Calculated properties

tetragonal Mn₃NNi (space group P4̄m2), -1.2% biaxial strain in the (001) plane by DFT-PBEsol => calculated E_gap 0.0 eV
rhombohedral CNTiV (space group R3m), -1.5% uniaxial strain along [0001], other dimensions held by DFT (LDA) => calculated E_gap 0.0 eV
monoclinic O₂Sn (space group C2) by HSE06@PBE => calculated E_gap 4.0 eV; vs experiment: O2Sn (rutile, P42/mnm): band gap 3.6 eV (direct, low temperature)
LaPbAlTiO6 (space group I-4m2) by DFT-HSE06 => calculated E_gap 3.8 eV